Calculated properties

optB88-vdW predicts that Hf substituting for Ca in CaLa5 (space group P4/mmm) (1 in 4) (remark: doubtful: it includes the strain energy of another functional's geometry) has an energy of substitution of 0.99 eV.
HSE06 hybrid DFT predicts that barium replacing cesium in monoclinic Cs2Ge3Te5 (space group C2/m) (1 of 6 replaced) has an energy of substitution of -1.34 eV.
HSE06 hybrid DFT gives bismuth replacing tin (site 3 of 3) in orthorhombic Ca2AgZn3Sn4 (space group C222) (1 of 12 replaced) (remark: doubtful: it includes the strain energy of another functional's geometry) an energy of substitution of 0.07 eV.
HSE06 hybrid DFT predicts that Sb substituting for Si in La4SiAs2Se (space group P2/m) (1 in 4) (remark: doubtful: it includes the strain energy of another functional's geometry) has an energy of substitution of -1.73 eV.
GGA-PBEsol predicts that gallium replacing mercury in monoclinic Ag2HgGeSe2Te2 (space group C2) (1 of 4 replaced) (remark: doubtful: it includes the strain energy of another functional's geometry) has an energy of substitution of -0.27 eV.
GGA-PBEsol predicts that substitutional iridium in alpha-cobalt (space group P63/mmc) (1 of 36 replaced) has an energy of substitution of 0.19 eV.
r2SCAN meta-GGA gives rhenium replacing germanium in cubic Mn2CoGe (space group F-43m) (1 of 8 replaced) (remark: doubtful) an energy of substitution of -0.44 eV.
vdW-DF-cx predicts that P substituting for Se (site 1 of 2) in NbSe2Br2 (space group C2/m) (1 in 20) (remark: doubtful: it includes the strain energy of another functional's geometry) has an energy of substitution of 0.66 eV.
GGA-PBEsol predicts that Ni substituting for Al (site 1 of 3) in Ca2Pt3CuAl4 (space group C222) (1 in 12) has an energy of substitution of 1.38 eV.
PET-OMAD-S (machine-learned potential) predicts that Y substituting for Sc in Sc3Pt3CuGe2 (space group P31m) (1 in 9) has an energy of substitution of 0.06 eV.
r2SCAN meta-GGA predicts that Sn substituting for Bi in Nb5Bi (space group C2/m) (1 in 4) has an energy of substitution of -0.89 eV.
SOGGA11 gives mercury replacing gold in cubic AuZnGe (space group F-43m) (1 of 8 replaced) (remark: doubtful: it includes the strain energy of another functional's geometry) an energy of substitution of 0.81 eV.
rev-vdW-DF2 predicts that chlorine replacing selenium (site 1 of 2) in 4Hb-tantalum diselenide (space group P63/mmc) (1 of 24 replaced) (remark: doubtful: it includes the strain energy of another functional's geometry) has an energy of substitution of -0.69 eV.
r2SCAN+SOC predicts that Ba substituting for La (8-fold site) in La4IrO7 (space group C2/m) (1 in 12) (remark: doubtful: it includes the strain energy of another functional's geometry) has an energy of substitution of 3.04 eV.
r2SCAN+D3(BJ)-ATM predicts that Al substituting for In (site 1 of 2) in Cu2HgIn2S5 (space group P1) (1 in 8) has an energy of substitution of -1.17 eV.
GGA-PBEsol predicts that mercury replacing zinc (9-fold site) in monoclinic Y3Zn4Al7 (space group C2/m) (1 of 12 replaced) has an energy of substitution of 0.10 eV.